Calculated properties

At the DFT (r2SCAN) level, the polar Pca2₁ phase of Hf0.5Zr0.5O2 with 12.5 cat.% Ce (0% biaxially strained (111) film, disorder represented by a single Hf14Zr14Ce4O64 SQS, concerted polarization flip, polar and spacer layers exchanging roles) (remark: not checked against measurements) shows a polarization switching barrier of 41.0 meV per formula unit, a ΔE(reversed − initial), same dopant site occupancy of 5.0 meV per formula unit and a half of the polarisation reversal 2P_s along the c-axis of 46.0 μC cm⁻².

According to PBEsol on r2SCAN geometries, a recoiling Sb atom in Sb2Te3 (tetradymite structure, bonded to 6 Te, 140-atom cell at 0 K, at r2SCAN+rVV10's lattice, kicked about 3° off [11-20], 43° from pointing at a bonded neighbour, on a line that passes 0.2 Å from the Sb atom 4.3 Å ahead, one trajectory after a recoil of 7.57 eV) (remark: not checked against measurements) has a trajectory maximum of E_pot − E_pot(perfect crystal) of 5.51 eV.

At the rev-vdW-DF2 level, the reaction AlI3* → AlI2* + I* on Al-terminated θ-CuAl2(001) precovered with 2.2 acac per nm² (1.83 nm² cell, acac: acetylacetonate) (remark: this method missed its lab check on clean surfaces' barriers; the layer rearranges into a higher form than its reference, and a lower one may exist; the layer has a lower arrangement that the search missed; the surface itself rearranges) shows an activation energy from the adsorbed reactant of 0.17 eV.

According to ωB97M-V//r2SCAN+rVV10, the etch reaction MnCl2(s) + CNCH3(g) → MnCl2(CNCH3)(g) of bulk MnCl2 [R-3m] (remark: only r2SCAN+rVV10 has a lab check's verdict) has a net reaction energy per atom removed of 1.54 eV.

At the r2SCAN on HSE06 geometries level, scandium incorporated on the zirconium sublattice neighboring scandium incorporated on the zirconium sublattice (Sc_Zr–Sc_Zr) in monoclinic ZrO2 [P2_1/c] (charge -1, spin 1/2, about C1 symmetry, nucleus: Sc with 7 O at 2.06 to 2.35 Å, part of the defect, 2.19 Å from the atom with the most spin) (remark: transition-metal guests' couplings missed their lab check; this charge is never the stable one) shows an isotropic ⁴⁵Sc hyperfine coupling constant A_iso of -15.5 MHz and an anisotropic hyperfine constant b of ⁴⁵Sc (A∥ = a + 2b) of -0.24 MHz.

At the HSE06 on r2SCAN+rVV10 geometries level, the 180° DW on (010) in o-Hf0.944La0.028Ta0.028O2 (Pca21) (tetragonal mode unchanged in sign across the wall, no offset between polar layers, one random occupation of a 216-site cell) (remark: not checked against measurements; its three steps pass no Ta) shows a mean domain-wall migration barrier for a flat wall moving one step, oxygen staying in its cation tetrahedron of 69 mJ/m².

At the r2SCAN+rVV10//rev-vdW-DF2 level, the surface reaction CH3NH2_ads → CH3_ads + NH2_ads on NiAl(100), Al termination (remark: the same calculation in rev-vdW-DF2 missed its lab check) shows an activation energy from the adsorbed reactant of 1.95 eV and a TS energy vs. gas-phase reactant of 0.35 eV.

At the level of a mean-field microkinetic model on r2SCAN+rVV10//rev-vdW-DF2 (worse than guessing on published processes), RuAl-on-RuAl(100) thermal ALD (Al-terminated starting surface, Ru3(CO)12 pulse, then Al(CH3)2Cl pulse, then H2 pulse) (doses: 10 Pa for 2 s then 100 Pa for 10 s then 100 Pa for 10 s, with 5 s purges) (remark: this model missed its lab check; growth from the precursor alone may be false; the model has no sink for the precursor's carbon, so any that stays limits growth; the cycles deposit an excess of the co-reactant's metal, with solid Al2O3 favoured; the co-reactant alone keeps depositing its own metal) shows a net growth per cycle of aluminum at a deposition temperature of 400 °C of 4.5 atoms/nm² and a net growth per cycle of ruthenium at a deposition temperature of 400 °C of 0.0089 atoms/nm².

According to RPBE//rev-vdW-DF2, the loss of one H atom from adsorbed CH3OH to the Hf/N-terminated HfN(100) surface, leaving CH3O* and H* has an activation energy from the adsorbed reactant of 0.38 eV and a TS energy vs. gas-phase reactant of 0.08 eV.

According to rev-vdW-DF2, NH3* → NH2* + H* on Ru(0001) precovered with 3.9 C2H5/nm² (1.02 nm² surface supercell) (remark: this method missed its lab check on clean surfaces' barriers) has an activation energy from the adsorbed reactant of 1.29 eV, an ETS − E(separately adsorbed products) of 1.56 eV, a TS energy vs. gas-phase reactant of 0.57 eV and a transition-state destabilization relative to the clean surface, both energies referenced to the gas (positive = less stable) of 0.54 eV.

According to hybrid DFT (HSE06), beryllium incorporated on the gallium sublattice neighboring zinc incorporated on the gallium sublattice (Be_Ga–Zn_Ga) in wurtzite GaN [P6_3mc] (spin state with total moment 0 μB for defect charge 0 and 1 μB for defect charge -1) (remark: one charge is never the lowest (negative U); from an extrapolated curve; such values missed their lab check) has a Franck–Condon relaxation energy in charge state 0 after a vertical transition from charge state -1 of 0.80 eV and a Franck–Condon relaxation energy in charge state -1 after a vertical transition from charge state 0 of 3.56 eV.

At the r2SCAN-D4/SMD//B3LYP-D4 level, the O-O-bond-conserving cleavage of the Si-N bond of Si(NHSiH3)2(OH)-NHSiH3 by anionic HO2⁻ in water (cluster model of silicon nitride) (associative attack at 1 molar etchant, with 3 more water molecules included explicitly) (remark: this method missed its lab check; ωB97M-V's Si-N barriers are far below those from measured etch rates) shows a Gibbs energy of activation at 25 °C taken as the largest increase from the reactants or any preceding minimum of 47.0 kJ/mol and a log10 of the Eyring rate constant per bond (s⁻¹) at 25 °C and 1 M etchant of 4.6.

According to RPBE on r2SCAN geometries, germanium diffusing by the vacancy mechanism in WC [P-6m2] (substitutional on the C site, paired with V_C) (remark: not checked against measurements; activation energies built on it missed their lab check) has an Em in the (001) plane of 3.49 eV, an upper-bound activation energy for migration in three dimensions of 5.65 eV and an energy of the highest solute–vacancy exchange transition state above the lowest-energy solute–vacancy pair of 2.97 eV.

At the ωB97M-V/SMD//B3LYP-D4 level, the fourth intermediate in the aqueous cleavage of the Si-N bond of Si(NH2)2(OH)-N(SiH3)2 (a cluster model of silicon nitride) by H2F3⁻ (3 further explicit waters, etchant at 1 mol/L, associative path; at this point: adduct) shows a Wiberg bond index (WBI) for the Si-N bond to the departing group of 0.43, an intrinsic atomic orbital partial charge on the central silicon atom of 1.84 e and an IAO atomic charge on the departing N atom of -1.13 e.

At the DFT (r2SCAN) level, a Si dangling bond (backed by two Si and one Ge, a model of the Pb1 centre) near the interface of SiO2 on Si0.5Ge0.5(001) strained to Si (1.0 Å into the Si0.5Ge0.5 from interface 1, total charge -1, reaction: Si-H → bare Si + H in a nearby bond) (remark: one path at one site in one model; the bonds that change differ from those named; only H's modes are counted; the same calculation in HSE06 missed its lab check) shows a zero-point energy of the transition state minus that of the reactant state, with hydrogen of -0.121 eV, a forward-barrier shift from zero-point motion with deuterium of -0.086 eV, a ZPE(transition state) − ZPE(final state) for hydrogen of -0.105 eV, a zero-point vibrational energy correction to the reverse activation barrier, deuterium isotope of -0.074 eV, a ΔZPE of reaction for H of -0.016 eV and a zero-point energy correction to the reaction energy, with deuterium of -0.011 eV.

At the r2SCAN+rVV10 level, the etch step (*O)SiF3 + HF(g) + HF(g) → *OH + HF(g) + SiF4(g) (HF breaking the last Si-O back bond, with a second HF as the proton's relay; once the site has reacted with 2 HF; the site also has a dative bond to *NH2) on a-Si2N2O (1.7 NH2 nm⁻², 3.4 OH nm⁻², 3.4 NH nm⁻²) (at the Si whose 1.77 Å bond ruptures, initially bound to F at 1.64, 1.64 and 1.67 Å, N at 1.75 Å and O at 1.77 Å, lateral cell area 1.18 nm²) (remark: a proton is already shared or passed in the adsorbed state; one patch of a glass that a learned potential made; one site of one small amorphous model; other bonds change too; the reference surface relaxed to a lower form; the surface is metastable, as it has a lower form) shows a ΔZPE for co-adsorption of both molecules prior to reaction of 0.18 eV.